Calculated properties

formula	symmetry	case	functional	remark	result
Y2AuSi2	-	film with its surfaces parallel to the (100) planes, with a thickness of about 10 Å, orientation given in the ordered crystal's own axes	r2SCAN	-	electronic density of states near the Fermi level (within about 0.2 eV) 0.467 states/eV per atom
ScNiSn	F-43m	(110) surface, 8.6 Å film	LDA	-	electronic density of states near the Fermi level (within about 0.2 eV) 0.729 states/eV per atom
RuPd5GeSi2	Amm2	(110) surface, 5.2 Å film	HSE06	-	electronic density of states near the Fermi level (within about 0.2 eV) 0.301 states/eV per atom
Heusler ErPd2In (110) surface	-	film 9.4 angstroms in thickness	PBEsol	-	electronic density of states near the Fermi level (within about 0.2 eV) 2.226 states/eV per atom; degree of spin polarisation around E_F -74.81 %; largest on-site spin moment 2.583 Bohr magnetons
ScZrP2 (110) surface	P4/mmm	film 7.9 angstroms in thickness	PBEsol	-	electronic density of states near the Fermi level (within about 0.2 eV) 0.286 states/eV per atom
TaNi3	-	film with its surfaces parallel to the (0001) planes, thickness ~13 Å, Co replacing the outermost Ni atoms	BEEF-vdW	-	electronic density of states near the Fermi level (within about 0.2 eV) 0.785 states/eV per atom; degree of spin polarisation around E_F -39.95 %; largest on-site spin moment 0.393 Bohr magnetons
MoVSeTe3	C2/m	2D sheet, layer count 4	HSE06	-	electronic density of states near the Fermi level (within about 0.2 eV) 0.395 states/eV per atom
orthorhombic gersdorffite (NiAsS)	-	(100) face, film 11.2 angstroms in thickness	r2SCAN	-	electronic density of states near the Fermi level (within about 0.2 eV) 0.454 states/eV per atom
Au3Cu2	I4/mmm	-	HSE06	-	electronic density of states near the Fermi level (within about 0.2 eV) 0.230 states/eV per atom
IrRh (010) surface	Pmmn	film 11.4 angstroms in thickness	PBEsol	-	electronic density of states near the Fermi level (within about 0.2 eV) 1.167 states/eV per atom
RaN2 (010) surface	C2/c	film 4.5 angstroms in thickness	PBEsol	-	electronic density of states near the Fermi level (within about 0.2 eV) 0.631 states/eV per atom
BaSrRhGe (11-20) surface	R3m	film 4.3 angstroms in thickness	r2SCAN+SOC	doubtful	electronic density of states near the Fermi level (within about 0.2 eV) 0.795 states/eV per atom